We ran DFT-PBEsol on Hf3SnO8 (P-43m) and found that its shear modulus (Hill average) is 58.22 GPa, its Young's modulus (Hill average) is 161.6 GPa, its elastic constant C11 is 390.5 GPa, its elastic constant C12 is 163.1 GPa and its elastic constant C44 is 35.91 GPa.
We ran DFT-PBEsol on Nb3WO8 (Pm-3m) (+2.4% uniaxial strain along [111]) (remark: without LO-TO splitting) and found that its top optical phonon is 555 cm-1.
We ran DSH+SOC on In3Al2P4Sb (Imm2) and found that its theoretical band gap is 1.17 eV.
We ran DFT-PBEsol on Sb2Te2O7 (C2/m) (remark: without LO-TO splitting) and found that its top optical phonon is 701 cm-1.
We ran DFT-PBEsol on cubic Cs2NaAlF6 (+1% biaxial strain in the (001) plane) and found that its lowest optical phonon at the zone centre (negative if imaginary) is 79.79 cm⁻¹.
When alpha-Bi2SeO5 (Aem2) (+3% biaxial strain in the (001) plane) is calculated with rVV10, the theoretical smallest direct gap is 2.899 eV.
We ran DFT-r2SCAN on InGa3S2Te4 (P1) and found that its mean electronic relative permittivity is 7.435 and its long-wavelength refractive index (mean over directions) is 2.727.
When SrAu2AgAl2 (P-3m1) is calculated with AM05 (remark: doubtful: it includes the strain energy of another functional's geometry), the energy of formation is -0.50 eV/atom.
When SrS3 (P-421m) is calculated with DD-r²SCANH, the theoretical band gap is 2.95 eV.
We ran DFT-PBEsol on Ag4OBrI (I4mm) and found that its density of states within about 0.2 eV of the Fermi level is 0.124 states/eV per atom.
When BaAuAs (P63/mmc) is calculated with r²SCAN-L, the theoretical band gap is 0.00 eV.
When CaAl2O4 (P21/m) (-0.8% biaxial strain in the (001) plane) is calculated with SevenNet-0 (machine-learned potential), the energy relative to the unstrained cell is 1.476 meV/atom and the mean in-plane stress, positive in tension is -2.795 GPa.
We ran DFT-HSE06 on MgZnIn2F6 (Fm-3m) and found that its theoretical band gap is 3.65 eV.
When La2Mn2O3Te2 (I4/mmm) (-0.8% biaxial strain in the (100) plane) is calculated with DFT-r2SCAN, the volume is 19.9 Å³/atom.
We ran DFT-PBEsol on CoNiAgCu (Pmm2) and found that its density of states within about 0.2 eV of the Fermi level is 1.133 states/eV per atom, its mean Fermi velocity is 2.432 10⁵ m/s, its spin polarisation near the Fermi level is -64.41 %, its shear modulus (Hill average) is 58.05 GPa, its Young's modulus (Hill average) is 156.6 GPa and its largest spin moment on one atom is 1.708 μB.
When Sc2Ni2Si (Immm) is calculated with SevenNet-l3i5 (machine-learned potential) (remark: without LO-TO splitting), the top optical phonon is 387 cm-1.